Simulation summary

[RPBE//rev-vdW-DF2] reaction IrCp(CO)2(g) + 5 HCOOH(g) → Ir(s) + 12 CO(g) + 15/2 H2(g) (remark: this method missed its lab check, putting depositions too far uphill): ΔEel for the reaction = 11.24 eV, Gibbs reaction energy at 200 °C, all gases at 1 bar each = 0.19 eV, Gibbs reaction energy at 300 °C, all gases at 1 bar each = -1.68 eV, Gibbs reaction energy at 400 °C, all gases at 1 bar each = -3.56 eV
[RPBE//rev-vdW-DF2] reaction 1/2 [Ta(CH3O)5]2(g) + 8 AlH3(N(CH3)3)(g) → Al3Ta(s) + 5 AlH2(CH3O)(g) + 8 N(CH3)3(g) + 7 H2(g) (remark: this method missed its lab check, putting depositions too far uphill): ΔEel for the reaction = 1.15 eV, Gibbs reaction energy at 200 °C, all gases at 1 bar each = -7.17 eV, Gibbs reaction energy at 300 °C, all gases at 1 bar each = -8.75 eV, Gibbs reaction energy at 400 °C, all gases at 1 bar each = -10.32 eV
[RPBE//rev-vdW-DF2] the reaction 4 MoOCl3(g) + 4 CO(g) → Mo(s) + 3 MoCl4(g) + 4 CO2(g) (remark: this method missed its lab check, putting depositions too far uphill): ΔEel for the reaction = -2.30 eV, Gibbs reaction energy at 200 °C, all gases at 1 bar each = -0.55 eV, Gibbs reaction energy at 300 °C, all gases at 1 bar each = -0.24 eV, Gibbs reaction energy at 400 °C, all gases at 1 bar each = 0.06 eV
[RPBE//rev-vdW-DF2] reaction 6 AlH3(N(CH3)3)(g) + RhF6(g) → Rh(s) + 6 AlF(g) + 6 N(CH3)3(g) + 9 H2(g) (remark: this method missed its lab check, putting depositions too far uphill): ΔEel for the reaction = -8.24 eV, Gibbs reaction energy at 200 °C, all gases at 1 bar each = -17.82 eV, Gibbs reaction energy at 300 °C, all gases at 1 bar each = -19.67 eV, Gibbs reaction energy at 400 °C, all gases at 1 bar each = -21.53 eV
[rev-vdW-DF2] reaction Ni(iPr-amd)2(g) → Ni(s) + 2 CH3CH(CH3)NCHCH3(g) + 2 CH3CN(g) + C2H4(g) + H2(g), iPr-amd: N,N'-diisopropylacetamidinate (remark: this method missed its lab check, putting depositions too far uphill): ΔEel for the reaction = 3.22 eV, Gibbs reaction energy at 200 °C, all gases at 1 bar each = -1.40 eV, Gibbs reaction energy at 300 °C, all gases at 1 bar each = -2.23 eV, Gibbs reaction energy at 400 °C, all gases at 1 bar each = -3.06 eV
[optB88-vdW//rev-vdW-DF2] reaction [Al(N(CH3)2)3]2(g) + Ti(N(CH3)2)2Cl2(g) → TiAl(s) + Al(N(CH3)2)Cl2(g) + 1/2 HN(CH3)2(g) + 13/2 CH3NCH2(g) + 3 H2(g) (remark: this method missed its lab check, putting depositions too far uphill): ΔEel for the reaction = 12.12 eV, Gibbs reaction energy at 200 °C, all gases at 1 bar each = 4.31 eV, Gibbs reaction energy at 300 °C, all gases at 1 bar each = 2.93 eV, Gibbs reaction energy at 400 °C, all gases at 1 bar each = 1.55 eV
[rev-vdW-DF2] reaction Ru(cymene)(tmm)(g) + 7/2 chd(g) → Ru(s) + 35/6 C6H6(g) + 13/2 H2(g), chd: 1,3-cyclohexadiene, cymene: p-cymene, tmm: trimethylenemethane (remark: this method missed its lab check, putting depositions too far uphill): ΔEel for the reaction = -0.19 eV, Gibbs reaction energy at 200 °C, all gases at 1 bar each = -6.03 eV, Gibbs reaction energy at 300 °C, all gases at 1 bar each = -6.96 eV, Gibbs reaction energy at 400 °C, all gases at 1 bar each = -7.92 eV
[RPBE//rev-vdW-DF2] reaction Mo(N(CH3)2)4(g) + 2 SiH3CH3(g) → MoSi2(s) + 2 HN(CH3)2(g) + 2 CH3NCH2(g) + 2 H2(g) + 2 CH4(g) (remark: this method missed its lab check, putting depositions too far uphill): ΔEel for the reaction = -1.96 eV, Gibbs reaction energy at 200 °C, all gases at 1 bar each = -5.15 eV, Gibbs reaction energy at 300 °C, all gases at 1 bar each = -5.79 eV, Gibbs reaction energy at 400 °C, all gases at 1 bar each = -6.42 eV